First-principles data

With RPBE, we obtain for Ti2N (P42/mnm) (anti-rutile-type structure, in tension along [100], other stresses relaxed) a true axial stress σt under 15% tensile strain of 21.1 GPa, a true axial stress σt under 17.5% tensile strain of 22.8 GPa, a true axial stress σt under 20% tensile strain of 23.9 GPa, a true axial stress σt under 22.5% tensile strain of 24.6 GPa, a true axial stress σt under 25% tensile strain of 25.0 GPa and a true axial stress σt under 27.5% tensile strain of 25.3 GPa.
With r²SCAN, we obtain for interstitial H in amorphous In-Sn oxide (In:Sn = 9:1) (charge -1, with H bonded to In at 1.77 Å, In at 2.25 Å, and 2.26 Å from the nearest O) (remark: a learned potential made the glass; this method's wavenumbers just missed their lab check) a highest hydrogen mode frequency, harmonic of 1690 cm^-1 and a net Bader charge of H of -0.42 e.
With harmonic transition-state theory on rev-vdW-DF2, we obtain for the step CH3OH* → CH3* + OH* on the (0001) surface of ruthenium precovered with 1.3 PhEt per nm² (1.59 nm² cell, PhEt: ethylbenzene) (remark: this method missed its lab check on clean surfaces' barriers; only an estimate, as no saddle converged) a 200 °C forward rate constant, log10(k/s⁻¹) of 1.3, a 300 °C forward rate constant, log10(k/s⁻¹) of 3.2, a 400 °C forward rate constant, log10(k/s⁻¹) of 4.4, a 300 °C reverse rate constant per site at unit coverages, log10(k/s⁻¹) of -4.6 and a log10 of the unblocked reaction probability per gas-surface encounter at 300 °C (no blocking by the layer) of -7.9.
With HSE, we obtain for the Ta–Y complex (Ta_Hf–Y_Hf) in monoclinic hafnium oxide (charge +1, spin 1/2, about C1 symmetry, nucleus: O with 3 Hf at 2.03 to 2.15 Å, 2.76 Å from the atom with the most spin) a local p-channel spin population (PAW-sphere projection) of 0.050 electrons.